First-principles data

Y on Si's site in zinc-blende SiGe (space group F-43m) (an ordered alloy, net spin 1 μB at charge 0 and 0 μB at charge -1) was studied in DD-r2SCAN (remark: other motions may carry the capture; such barriers missed their lab check, and real ones can be far lower), where its Marcus-theory energy barrier to electron capture, initial charge 0 equals 0.45 eV.